Computed values

| Formula | Space group | System | Theory | Remark | Result | measured |
|---|---|---|---|---|---|---|
| face-centered cubic palladium | - | - | PBE | - | bulk modulus B0 168 GPa | bulk modulus 182 GPa (293 K) |
| magnesium tin nitride | #187 | - | PBE+D3(BJ) | doubtful | electronic density of states near the Fermi level (within about 0.2 eV) 0.037 states/eV per atom | - |
| Co2Cu3 | R-3m | - | MACE-MPA-0 (machine-learned potential) | - | G_VRH 70.04 GPa; E_Hill 183.0 GPa; c11 291.7 GPa; c12 127.6 GPa; c13 76.98 GPa; c33 275.8 GPa | - |
| CaFCl | #194 | -1% (11-20) biaxial strain | PBE | - | a-axis lattice constant 3.906 Å; c lattice constant 8.329 Å; crystal density 2.824 g/cm3; average nearest-neighbour interatomic distance 2.517 Å; shortest bond length from Cl to its first coordination sphere 3.033 Å; maximum first-shell bond length around chlorine 3.101 Å | - |
| ZnCd2S3 | #119 | uniaxial strain ε = +1% along [100] | MACE-MPA-0 (machine-learned potential) | - | volume per atom 24.2 Å^3/atom | - |
| Al4NiRu | #166 | +3% biaxial strain parallel to (10-10), zero out-of-plane strain | PET-OMat-S (machine-learned potential) | - | energy difference ΔE with respect to the unstrained lattice 21.59 meV per atom; mean biaxial stress (tension positive) 6.720 GPa | - |
| Sn4AuPd6Ag | #164 | - | LDA | - | calculated band gap 0.00 eV | - |
| MoSeS | P-3m1 | +1.2% biaxial strain in the (0001) plane | PBE+D3(BJ) | - | lowest ω_opt(Γ) (< 0 if imaginary) 30.69 cm-1; mean clamped-ion dielectric constant 13.79; static refractive index n(0) averaged over directions 3.713 | - |
| Nb2YLaO8 | #5 | [001]–[010] shear strain: +3.38% | optB88-vdW | - | calculated band gap 3.67 eV | - |
| RbPbI2Br | P4/mmm | - | r2SCAN | - | me* 0.17 m_0 | - |
| V2Ti5C2N5 | #160 | - | PET-OMAD-S (machine-learned potential) | - | volume per atom 9.2 Å^3/atom | - |
| PbH4 | #63 | - | LDA | - | electronic density of states near the Fermi level (within about 0.2 eV) 0.150 states/eV per atom | - |